Simulation summary

Compound, Space group, System, Method, Longest Eu bond length in the first coordination shell [angstrom], Perpendicular strain ε⊥ along the (001) normal [%]
orthorhombic Al₈EuSr, Cmmm, (001)-plane biaxial strain: -1.5%, PBE, 3.526, 1.256